Simulation summary

* reaction Ir(EtCp)(chd)(g) + 29/2 O2(g) → Ir(s) + 13 CO2(g) + 11/2 H2(g) + 3 H2O(g), chd: 1,3-cyclohexadiene: RPBE//rev-vdW-DF2 (remark: this method missed its lab check, putting depositions too far uphill) electronic reaction energy -58.09 eV, reaction free energy with each gas at 1 bar (200 °C) -62.06 eV, reaction free energy with each gas at 1 bar (300 °C) -62.75 eV, reaction free energy with each gas at 1 bar (400 °C) -63.48 eV
* Ge (Fd-3m), coherent twin boundary on (111): PBEsol on r2SCAN geometries (remark: not checked against measurements) fault energy 31.3 mJ/m²
* HCHO/Ru(10-15): optB88-vdW//rev-vdW-DF2 (remark: the same calculation in rev-vdW-DF2 missed its lab check on binding energies) harmonic free energy of adsorption at 10 Pa (200 °C) -0.55 eV, harmonic free energy of adsorption at 10 Pa (300 °C) -0.31 eV, harmonic free energy of adsorption at 10 Pa (400 °C) -0.06 eV
* Cl interstitial in amorphous InGaZnO4, at a site where it rests at charge -1 as a chloride ion, with Cl bonded to Ga at 2.59 Å, Zn at 2.60 Å, In at 2.65 Å, In at 2.86 Å, Fermi level at the conduction band minimum, against ½Cl2: HSE06 (remark: a learned potential made the glass; not checked against measurements; one site in one model) formation energy (charge -1) 0.45 eV
* Sc-site vacancy at the Sc/Si-terminated surface of the CrB-type ScSi(001) slab, without surface reconstruction: r2SCAN (remark: not checked against measurements; a lower path may exist) Vineyard attempt frequency (along [100]) 15 THz, magnitude of the saddle's imaginary frequency (along [100]) 2.6 THz
* the gas-phase dissociative ionization e⁻ + CF3CHF → CF3⁺ + CHF + 2 e⁻, parent molecule: 1,2,2,2-tetrafluoroethyl radical: CCSD(T)//ωB97X-D3(BJ) (remark: not checked against measurements) thermochemical threshold energy at 0 K 12.87 eV
* clean RuAl(110) surface, C atom (bonded to O, and to Ru of the surface) of intact adsorbed CO, adsorption density 1.00 nm⁻²: r2SCAN ΔSCF on r2SCAN+rVV10 geometries (remark: its lab check passed, but had no case like this) core-level C 1s binding energy (from the Fermi level, calibrated to one measured line) 285.62 eV
* bare W(110), MoF6 adsorbed on a full inhibitor layer of acetic acid (bound by AcOH → C2H3O2* + ½ H2; 7.4 per nm²), less one molecule per cell,, 1.48 nm² cell: transition-state theory on optB88-vdW//r2SCAN+rVV10 (remark: not checked against measurements; each molecule is taken to wait as the bound ion; the adsorbed precursor is ionized, so this holds only at about one per cell; with estimated vibrations) Arrhenius activation energy of molecular desorption (400 °C) 1.66 eV, log10 of the rate constant of molecular desorption in s⁻¹ (250 °C) -0.7, log10 of the rate constant of molecular desorption in s⁻¹ (400 °C) 2.9, log10 of the rate constant of molecular desorption in s⁻¹ (550 °C) 5.1